{"formula": "Cu2ZnSiS4 (010)/CdCN2 (11-20) stack", "xc": "r2SCAN+rVV10", "separation work [J/m²]": 0.522, "minimum distance across the interface d_min [Å]": 2.02, "interface dipole potential step ΔV [eV]": 0.977}
{"formula": "Mg (0001)/Bi4Se3 (0001) stack", "xc": "r2SCAN+rVV10", "separation work [J/m²]": 0.622, "minimum distance across the interface d_min [Å]": 2.67, "Φ(Mg) − Φ(Bi4Se3) [eV]": -1.09}